Computed values

Compound & Symmetry & Case & Functional & Remark & Energy of the lowest-lying plasmon mode for the most conducting or the mean polarization [eV] \\
\hline
Cs12K3Au4 & Im-3m & - & r²SCAN, for the best-conducting or the mean polarisation & - & 2.21 \\
Ti$_{2}$Cu & I4/mmm & - & r²SCAN, for the best-conducting or the mean polarisation & above a zero of ε1 at 0.47 eV that is too damped to count & 15.49 \\
Ta$_{8}$Al & R-3 & - & r²SCAN+D4, for the best-conducting or the mean polarisation & above a zero of ε1 at 2.64 eV that is too damped to count & 21.22 \\
Pr3SbTe2 & Immm & - & r²SCAN+rVV10, for the best-conducting or the mean polarisation & - & 1.56 \\
Mg$_{2}$MnGa$_{3}$ & Cmcm & - & r²SCAN, for the best-conducting or the mean polarisation & - & 14.16 \\
Zr$_{4}$Zn$_{2}$N & Fd-3m & - & r²SCAN, for the best-conducting or the mean polarisation & above a zero of ε1 at 0.65 eV that is too damped to count & 15.54 \\
Sc$_{2}$Cu$_{2}$In & P4/mbm & - & r²SCAN, for the best-conducting or the mean polarisation & above a zero of ε1 at 2.03 eV that is too damped to count & 13.80 \\
Ca$_{3}$Pd$_{2}$Ga$_{2}$ & Pbcm & - & r²SCAN, for the best-conducting or the mean polarisation & above a zero of ε1 at 3.72 eV that is too damped to count & 11.81 \\
SmAu2Si2 & I4/mmm & wavelength: 450, thickness: 10 & r²SCAN, for the best-conducting or the mean polarisation & above a zero of ε1 at 1.65 eV that is too damped to count & 15.26 \\
Ti$_{2}$SnC MAX phase & P6$_{3}$/mmc & - & r²SCAN, for the best-conducting or the mean polarisation & above a zero of ε1 at 1.31 eV that is too damped to count & 16.15 \\
Heusler ScPd$_{2}$In & - & - & r²SCAN, for the best-conducting or the mean polarisation & above a zero of ε1 at 2.12 eV that is too damped to count & 11.81 \\
Ni$_{2}$MnTe$_{3}$ & P6$_{3}$/mmc & - & r²SCAN+rVV10, for the best-conducting or the mean polarisation & above a zero of ε1 at 0.25 eV that is too damped to count & 17.96 \\
Ti$_{5}$NbMn$_{4}$ & P4/mmm & - & r²SCAN, for the best-conducting or the mean polarisation & above a zero of ε1 at 1.60 eV that is too damped to count & 9.98 \\
Sm$_{2}$Co$_{3}$Ga$_{9}$ & Cmcm & - & r²SCAN, for the best-conducting or the mean polarisation & above a zero of ε1 at 0.84 eV that is too damped to count & 15.47 \\
Sc$_{4}$CP$_{2}$ & Pbam & wavelength: 633, thickness: 10 & PBEsol, for the best-conducting or the mean polarisation & above a zero of ε1 at 0.95 eV that is too damped to count & 16.91 \\
Sr4Ta25O40 & P2/m & - & r²SCAN, for the best-conducting or the mean polarisation & above a zero of ε1 at 0.73 eV that is too damped to count & 13.95 \\